1. orthorhombic TaVAu₁₀ (space group Imm2, No. 44): DFT (PBEsol) (remark: not the ground state) average distance d_avg from V to the 12 nearest atoms 2.852 angstrom
2. monoclinic Ti₂NbV₂Fe (space group C2/m, No. 12): r2SCAN meta-GGA average distance d_avg from V to the 12 nearest atoms 2.734 angstrom, average distance d_avg from Nb to the 12 nearest atoms 2.736 angstrom